When MnFeNi (space group Imm2) (-1.2% biaxial strain in the (001) plane) is calculated with PBEsol (remark: doubtful), the mean Fermi velocity is 2.176 10⁵ m/s, the energy relative to the unstrained cell is 5.738 meV/atom and the mean in-plane stress, positive in tension is -7.638 GPa.
We ran PW91 on AlCoMo2 (space group F-43m) and found that its mean Fermi velocity is 2.049 10⁵ m/s.
We ran PBE on AuCd (space group P-6m2) (remark: doubtful) and found that its mean Fermi velocity is 11.75 10⁵ m/s.
When L11 CuPt (space group R-3m) ((0001) biaxial strain, ε = -1%) is calculated with r2SCAN, the mean Fermi velocity is 8.393 10⁵ m/s, the energy relative to the unstrained cell is 3.806 meV/atom and the mean in-plane stress, positive in tension is -4.252 GPa.
When BaGd (space group Pm-3m) ((001) biaxial strain, ε = -1%) is calculated with LDA, the mean Fermi velocity is 1.355 10⁵ m/s, the largest spin moment on one atom is 6.838 μB, the energy relative to the unstrained cell is -0.549 meV/atom and the mean in-plane stress, positive in tension is 0.278 GPa.
When GeSnV2 (space group P3m1) is calculated with PBE, the mean Fermi velocity is 2.934 10⁵ m/s, the elastic constant C11 is 86.54 GPa, the elastic constant C12 is 96.50 GPa, the elastic constant C13 is 69.70 GPa, the elastic constant C33 is 252.1 GPa and the elastic constant C44 is 42.34 GPa.
When InLi (space group Fd-3m) is calculated with LDA, the mean Fermi velocity is 5.930 10⁵ m/s.
When GaInSeTe (space group P4mm) is calculated with PBEsol, the mean Fermi velocity is 8.169 10⁵ m/s.
We ran PBEsol on zincblende hafnium nitride (remark: doubtful) and found that its mean Fermi velocity is 7.499 10⁵ m/s.
We ran PBEsol on alpha-nickel(II) sulfide (uniaxially strained by +1% along [1-100]) (remark: doubtful) and found that its mean Fermi velocity is 3.524 10⁵ m/s.
When BePbSTe (space group R3m) (uniaxially strained by +1.2% along [11-20]) is calculated with vdW-DF-cx, the mean Fermi velocity is 11.17 10⁵ m/s.
When BrClCuIn (space group Amm2) is calculated with rev-vdW-DF2, the mean Fermi velocity is 2.772 10⁵ m/s.